Simulation summary

CoGa (space group P21) was studied in r2SCAN+DMFT at 600 K with a fixed double counting, where its change in resistivity ρ on lowering the assumed scattering rate from Γ to Γ/10 equals 63 %.